Calculations on Mg-doped monoclinic Hf0.5Zr0.5O2 (P21/c) with 3.12% of cation sites doped, charge-compensating O vacancies on 1.56% of O sites and uncompensated O vacancies on a further 1.56% (fully relaxed Zr16Hf15MgO62 supercell, one special quasi-random structure) with LDA (remark: not checked against measurements) yield an energy relative to the polar Pca21 phase of -35.2 meV per formula unit.
With PBEsol on rescaled r²SCAN geometries, we obtain for one O atom captured by the Ta monovacancy in Ta5N6 [P63/mcm] (minimum-energy V_Ta site, local environment of O: 2 Ta, 4 N) (remark: not checked against measurements; the real crystal is probably full of vacancies, unlike this ideal one; includes the vacancy's move to another kind of site; a site further from the vacancy may bind it more) a binding energy of interstitial O to the vacancy (positive if they attract, without zero-point energy) of -0.07 eV and a binding energy of interstitial O to the vacancy (positive if they attract, with zero-point energy from r2SCAN) of -0.06 eV.
Calculations on the reactant complex of the gas-phase abstraction TiF4 + GeH3 → TiF3 + GeH3F (doublet) with ωB97X-D3(BJ) yield a Ti-F distance (bond that the reaction breaks) of 1.76 Å, a Ti-F Mayer bond order (bond that the reaction breaks) of 0.96, a Ge-F distance (bond that the reaction forms) of 3.20 Å and a Ge-F Mayer bond order (bond that the reaction forms) of 0.00.
Calculations on F transfer from adsorbed SiF2N(CH3)2 to the Si/Ti-terminated C54-TiSi2(131) surface (unit cell with a < b < c) to give SiFN(CH3)2* and F* with optB88-vdW//rev-vdW-DF2 (remark: not checked against measurements) yield a reaction energy (each species adsorbed separately) of -0.44 eV.
Calculations on gaseous TeMeCl (name: chloro(methyl)tellurium) with binary-encounter-Bethe (BEB) theory on G0W0 levels//ωB97X-D3(BJ) (remark: not checked against measurements) yield an electron energy at the peak of the ionization cross section of 60 eV.
With HSE06-D3(BJ)//r²SCAN+rVV10, we obtain for the etch step (*Ge)GeH2Cl + HCl(g) → *GeH + GeH2Cl2(g) (HCl breaking the last Ge-Ge back bond) on Ge(111), with one H on each top Ge atom (1.25 nm² cell) (remark: r2SCAN+rVV10 missed its lab check on barriers) an activation barrier (from the adsorbed state) of 1.83 eV, a transition-state energy (relative to the separated reactants) of 1.56 eV and a reverse barrier (from the adsorbed products) of 1.74 eV.
With r²SCAN, we obtain for an O atom (bonded to 3 In and 1 Zn; 3.53 Å from the defect) at an O vacancy holding two H (charge 0; as two H on metals; the missing O was bonded to 1 In, 1 Ga and 1 Zn; nearest metals Ga at 1.7 Å, Zn at 2.0 Å, In at 2.6 Å, Zn at 3.0 Å and In at 3.6 Å) in amorphous InGaZnO4 of low density (5.24 g/cm³) (remark: such values missed their lab check; a learned potential made the glass; includes a lasting rearrangement of the glass) a quadrupole coupling C_Q of ¹⁷O of -2.40 MHz and a field-gradient asymmetry η of 0.79.
With r²SCAN on HSE06 geometries, we obtain for Al-site Nb in corundum (aluminum oxide) (charge 0, spin 1, about C3 symmetry, nucleus: Al with 6 O at 1.84 to 1.97 Å, 2.86 Å from the atom with the most spin, mean of 3 alike) a quadrupole coupling eQVzz/h of ²⁷Al of -2.05 MHz and a net spin on the atom (in its Voronoi cell) of 0.004 electrons.
With PBEsol on HSE06 geometries, we obtain for Mg on Si's site next to Si on C's site in 4H-SiC [P63mc] (4H polytype, charge +3, spin 1/2, on the quasi-cubic site of C and the quasi-cubic site of Si, about Cs symmetry, nucleus: Si with 4 C at 1.86 to 1.89 Å, 2.86 Å from the atom with the most spin, mean of 3 alike) (remark: the isotropic part lacks core polarization) an isotropic ²⁹Si hyperfine coupling a of -20.9 MHz and an axial ²⁹Si hyperfine coupling b (A∥ = a + 2b) of -1.80 MHz.
Calculations on a surface O atom (bonded to H and Si, and to Fe of the adsorbate; level with the adsorbate-free surface's top heavy atom) beside the adsorbed product of the step O-Fe(C5H5)* + HCOOH → O-Fe(O2CH)* + CpH (earlier: FeCp2 binds at O-H and loses Cp as CpH) on OH-terminated α-cristobalite SiO2(101) bearing 4.9 single Si–OH groups per square nanometer (θ = 0.61 nm⁻²) with r²SCAN ΔSCF on r²SCAN+rVV10 geometries (remark: its lab check passed, but had no case like this; the product may have lower forms) yield an initial-state part of the O 1s shift (relative to the substrate's own line) of 1.31 eV.
With HSE06 (relaxed in HSE06), we obtain for self-trapped holes (a peroxide at charge +2) in amorphous Ga-Zn oxide (Ga:Zn = 1:2) (averaged over sites at the valence band maximum) (remark: a learned potential made the glass; not checked against measurements, and a related check on crystals missed) an effective correlation energy U of -0.36 eV.
Calculations on Cd on In's site in bixbyite In2O3 [Ia-3] (charge 0, spin 1/2, on the In site with 6 O at a mean 2.19 Å, about C2 symmetry, nucleus: O with 3 In at 2.15 to 2.20 Å and 1 Cd at 2.25 Å, 2.82 Å from the atom with the most spin, mean of 2 alike) with r²SCAN on HSE06 geometries yield a quadrupole coupling eQVzz/h of ¹⁷O of -0.76 MHz and a net spin on the atom (in its Voronoi cell) of 0.156 electrons.
With harmonic transition-state theory on rev-vdW-DF2, we obtain for TaI2(ads) → TaI(ads) + I(ads) on Al3Ta(110) (Al termination, C precoverage 9.3 nm⁻²) (1.4 nm² surface supercell) (remark: this method missed its lab check on clean surfaces' barriers; the surface itself rearranges; the layer rearranges into a lower form than its reference; a pose with a barely broken bond is lower; an adsorbed state may be short-lived; the layer has a lower arrangement that the search missed; counts from the reactant's rearranged layer; the top may be too high, as its layer is in a higher form than the reactant's; the search may have missed a lower arrangement of the layer; may include a further rebuilding of the surface) a log10 of the forward rate constant in s⁻¹ (200 °C) of 5.6, a log10 of the forward rate constant in s⁻¹ (300 °C) of 6.8 and a log10 of the forward rate constant in s⁻¹ (400 °C) of 7.6.
Calculations on the band of the O-H stretch of weakly hydrogen-bonded OH bonded to three La (one mode per cell) at the reacting site after the step O-H* + SiMe3(NMe2) → O-SiMe3* + HNMe2 on hydroxylated h-La2O3(0001) slab carrying 10.0 OH groups per nm² (1.2 nm² supercell) with GGA-PBEsol (remark: not checked against measurements; one of several forms of this termination; the product may have lower forms; rough, from few k-points) yield an infrared intensity (per cell, summed over both in-plane directions) of 25 km/mol.
With optB88-vdW//rev-vdW-DF2, we obtain for the reaction H2O2* → 2 OH* on Mo(110) precovered with 2.3 (EtCp) per nm² (1.75 nm² cell) (remark: the same calculation in rev-vdW-DF2 missed its lab check on clean surfaces' barriers; no saddle, as the path falls straight to the products) an energy of the proposed path's top above the separately adsorbed products of 5.31 eV.
Calculations on the hydrolysis of the Si–H bond of the silicon cluster model Si(SiH3)3-H in water (1 further explicit water, in pure water, direct path with no adduct) with B3LYP-D4/C-PCM (remark: this method missed its lab check) yield a Gibbs energy rise at 25 °C (between the two points that set ωB97M-V's barrier) of 186.1 kJ/mol.
Calculations on a complex of Al-site Li and Al-site Be in wurtzite aluminum nitride (global-minimum configuration found for each charge state) with DD-r²SCAN (remark: not checked against measurements) yield a relaxation volume (charge -1, Fermi level at the valence band top) of 0.1 Å³, a relaxation volume (charge -1, Fermi level at the conduction band bottom) of -6.9 Å³, a slope of the formation energy with tensile biaxial strain in the (001) plane (charge -1, Fermi level at the valence band top) of -144 meV/%, a slope of the formation energy with tensile strain under uniaxial stress along [100] (charge -1, Fermi level at the valence band top, minimum over orientations) of -66 meV/% and a slope of the formation energy with tensile strain under uniaxial stress along [100] (charge -1, Fermi level at the valence band top, maximum over orientations) of -43 meV/%.
Calculations on an ordered monolayer of the alcohol C4H10O (R-OH → RO* + ½ H2, R = butyl) on clean Cu(100) single-crystal surface (4.51 molecules/nm², 2 per cell) with r²SCAN+rVV10 on rev-vdW-DF2 geometries (remark: not checked against measurements) yield a reaction energy per molecule (from the uncoated surface and the gas, negative if favourable) of -0.90 eV and a work function of the uncoated surface of 4.65 eV.
Calculations on Hf-site Os in monoclinic hafnia (charge -1, spin 1/2, about C1 symmetry, nucleus: O with 3 Hf at 2.07 to 2.12 Å, 2.69 Å from the atom with the most spin) with r²SCAN on HSE06 geometries yield a quadrupole coupling eQVzz/h of ¹⁷O of 1.31 MHz and a net spin on the atom (in its Voronoi cell) of 0.054 electrons.
With HISS, we obtain for a trivalent silicon defect bonded to three oxygen atoms near the SiO2/Si(001) interface in model 4 (3.3 Å into the amorphous SiO2 from interface 1, total charge 0, reaction: Si• + HF → Si-F + H) (remark: one path at one site in one model; the released atom ends up bonded, not free; not checked against measurements) an energy of the transition state relative to the neutral dangling bond alone and HF in the gas of 0.93 eV.
Calculations on the reaction Al(C2H5)2(EtCp)* → Al(C2H5)(EtCp)* + C2H5* on Al-terminated NiAl(100) with RPBE//rev-vdW-DF2 yield an energy of the transition state relative to the gas-phase reactant of -0.28 eV.
With harmonic transition-state theory on RPBE//rev-vdW-DF2, we obtain for the dissociation of adsorbed H2O2 into adsorbed OOH and H on Cl-precovered Ir(111) (7.8 Cl atoms per nm²) (1.03 nm² surface supercell) (remark: the layer rearranges into a higher form than its reference, and a lower one may exist; the search may have missed a lower arrangement of the layer; may be too fast, as any rise to the separated fragments isn't counted; a reactant or product has no intact minimum) a log10 of the reaction probability per collision from the gas (300 °C, if the layer doesn't block it) of -14.9.
With HSE, we obtain for Hf-site W in ordered Hf0.5Zr0.5O2 [Pc] (polar orthorhombic phase, Hf and Zr in alternate (001) planes, charge -1, spin 3/2, about C1 symmetry, nucleus: Zr with 7 O at 2.05 to 2.29 Å, 3.42 Å from the atom with the most spin) (remark: hardly checked against measurements for such a metal; the isotropic part is numerically unsure by about 3 MHz; the isotropic part lacks core polarization) an isotropic ⁹¹Zr hyperfine coupling a of -4.17 MHz.
With r²SCAN, we obtain for a Zn atom (bonded to 4 O at 1.92 to 2.00 Å) (the lower in coupling of 2 such) in a-InZnO (In:Zn = 1:3) (quenched structure 7, no defects) (remark: such values missed their lab check; a learned potential made the glass) a quadrupole coupling C_Q of ⁶⁷Zn of 16.5 MHz and a field-gradient asymmetry η of 0.49.